Cu2 S4 Si1 Zn1 in #7, bromine dopant on a sulfur site (site 2 of 4), substituted fraction x = 1/16 by HSE06 -> cell parameter a 6.165 angstrom, b-axis lattice constant 6.434 angstrom, length of lattice vector c 9.865 angstrom, mean distance between the dopant and its 4 nearest neighbours 2.615 angstrom, per-atom volume change ΔV/V$_{0}$ 2.731 %
HfZr3Ti4Al6 in Imm2 by r2SCAN -> ρ$_{calc}$ 5.354 g/cm³, average nearest-neighbour interatomic distance 2.686 angstrom, cell parameter a 5.271 angstrom, b-axis lattice constant 10.38 angstrom, length of lattice vector c 9.130 angstrom, mean interatomic distance between hafnium and its 15 nearest neighbouring atoms 3.119 angstrom
C1 In2 Ir2 Ni4 in #123, neutral carbon monovacancy, 36-atom supercell, referenced to the pure elements by PBEsol -> defect formation energy 0.6 eV
Hf2Fe2IrRhIn2 in P-4m2 by HSE12 (remark: doubtful) -> computed electronic band gap 0.9 eV
Rh3 Sb1 in #221 by PBEsol -> computed electronic band gap 0.0 eV
InAl5P2Bi3As in P1 by r2SCAN -> hole eff. mass (directional harmonic avg.) 0.105 m0
Co1 Cu5 Ti6 in #12 by EAM (force field) -> lowest optical-branch frequency at the BZ center (negative for an imaginary mode) 36.17 cm^-1
C1 S1 V2(11$\bar{2}$0) in #166, 6.1-Å-thick slab by r2SCAN (remark: doubtful) -> density of electronic states g(E) within roughly 0.2 eV on either side of the Fermi level 0.558 states/eV per atom, spin polarization P close to the Fermi level 6.61 %, max. atomic spin moment m$_{s}$ 1.389 μB
Al6 Pt1 Rh5 in #65, neutral rhodium monovacancy (site 3 of 3), 36-atom host supercell by HSE12s -> density of electronic states g(E) within roughly 0.4 eV on either side of the Fermi level 0.240 states/eV per atom
F18 Pb2 Sr1 Zr3 in #71 by SevenNet-0+D3(BJ) (machine-learned potential) -> volume 22 A^3/atom
Ti2AlC MAX phase in P63/mmc by PBEsol+DMFT -> largest long-lived d-shell local moment in the paramagnetic state 0.025 μB, maximum short-time (τ = 0) d-shell moment 1.553 μB
Al2 Mg1 Se4 in #111, arsenic dopant on a selenium site, substituted fraction x = 1/16 by HSE12 -> computed largest gap near E$_{F}$ 1.972 eV, computed energy gap between occupied and unoccupied states 1.972 eV, total spin moment m$_{s}$ of the cell 1 μB, max. atomic spin moment m$_{s}$ 0.430 μB
Cu7Ag in P-6m2 by EAM (force field) -> polycrystalline shear wave velocity 2.108 km s⁻¹, Θ$_{D}$ (elastic) 303.8 K
Co1 Ga5 Y1 in #123, iron dopant on a cobalt site, substituted fraction x = 1/4 by PET-OMat-S (machine-learned potential) -> substitutional energy 0.4 eV
H4 N2 Sr1(110) in #141, 9.6-Å-thick slab by optB88-vdW -> electron affinity χ 2.2 eV
AmOCl in P4/nmm, (100) surface, 5.9 Å film by HSEsol (remark: doubtful) -> electron affinity χ 3.2 eV
T′-La$_{4}$Ni$_{3}$O$_{8}$, arsenic dopant on a nickel site (site 2 of 2), substituted fraction x = 1/6 by r2SCAN -> cell parameter a 3.994 angstrom, length of lattice vector c 26.14 angstrom, mean distance between the dopant and its 4 nearest neighbours 2.072 angstrom, per-atom volume change ΔV/V$_{0}$ 2.542 %
Cl3 I2 In5(100) in #12, 12.7-Å-thick slab by PBEsol -> electron affinity χ 3.4 eV
GaAlSb2 in Pmm2, neutral Al-on-Sb antisite (site 1 of 6), 24-atom cell, from the pure elements by LDA (remark: doubtful: it includes the strain energy of another functional's geometry) -> defect formation energy 1.9 eV
Mn in #223 by PBEsol -> density of electronic states g(E) within roughly 0.2 eV on either side of the Fermi level 1.686 states/eV per atom
TaW3 in P4/mmm, Mo substituting for W (next to 8 W), 1 in 24 by HSE06 (remark: doubtful: it includes the strain energy of another functional's geometry) -> substitutional energy 0.0 eV
O6 Ti2 Zr1 in #5, neutral zirconium interstitial, 36-atom supercell, referenced to the pure elements by HSE06 (remark: doubtful: it includes the strain energy of another functional's geometry) -> defect formation energy 1.7 eV
Y6In2O in Fm-3m, neutral O interstitial, 36-atom cell, from the pure elements by BEEF-vdW (remark: doubtful: it includes the strain energy of another functional's geometry) -> defect formation energy -6.5 eV
Mo2Co2Ni3Si8 in R3m by HISS -> density of electronic states g(E) within roughly 0.4 eV on either side of the Fermi level 0.279 states/eV per atom
A15 V$_{3}$Pt by LDA -> density of electronic states g(E) within roughly 0.4 eV on either side of the Fermi level 1.248 states/eV per atom
Ba1 La1 Si2 Zn2 in #164 by r²SCAN+SOC -> density of electronic states g(E) within roughly 0.2 eV on either side of the Fermi level 0.522 states/eV per atom
As1 In4 P2 Sb1 in #82, selenium dopant on an arsenic site, substituted fraction x = 1/5 by r²SCAN+D3(BJ)-ATM (remark: doubtful) -> substitutional energy -0.1 eV
Ga8 Ge1 in #12, zinc dopant on a gallium site (next to 8 Ga and 1 Ge), substituted fraction x = 1/24 by HSE06 -> density of electronic states g(E) within roughly 0.4 eV on either side of the Fermi level 0.338 states/eV per atom
C1 Hf1 N1 Zr1(100) in #119, 6.9-Å-thick slab by PBEsol -> computed electronic band gap 0.0 eV
orthorhombic EuI$_{2}$(001) in #61, 8.1-Å-thick slab by HSEsol -> total magnetic moment per atom 2.3 Bohr magnetons per atom
In3Ga4Sb7 in P1 by LAK -> computed largest gap near E$_{F}$ 0.334 eV, computed energy gap between occupied and unoccupied states 0.334 eV
Fe2 Si2 U1 in #139, manganese dopant on an iron site, substituted fraction x = 1/10 by PBEsol -> cell parameter a 3.916 angstrom, length of lattice vector c 9.140 angstrom, mean distance between the dopant and its 4 nearest neighbours 2.262 angstrom, per-atom volume change ΔV/V$_{0}$ 0.479 %